At the LAK on r2SCAN geometries level, an O atom (bonded to 1 In, 1 Ga and 1 Zn; 3.47 Å from the defect) at an O vacancy holding one H (charge -1; as H on metal; the missing O was bonded to 2 In and 2 Zn; nearest metals In at 2.0 Å, Zn at 2.0 Å, In at 2.5 Å, Zn at 2.8 Å and Ga at 3.6 Å) in amorphous form of InGaZnO$_{4}$ (remark: such values missed their lab check; a learned potential made the glass; it may ionize in a larger cell; metals trap two of the electrons, and in HSE06 such forms are almost never as stable as charge +1) shows a ¹⁷O C_Q of 4.75 MHz. According to DD-r2SCAN, Ir on the Si site ($\mathrm{Ir_{Si}}$) in α-quartz SiO$_{2}$ (spin magnetic moments of 0 and 1 μB in charge states +1 and 0, respectively, metastable in charge state 0) (remark: a lower electronic state was found; the carrier changes its orbital on the way; such barriers missed their lab check, and real ones can be far lower) has a height of the crossing point above the initial-state minimum in the configuration coordinate diagram, hole capture at q = 0 of 1.80 eV and a Marcus barrier height for hole trapping at the defect with charge 0 of 0.84 eV.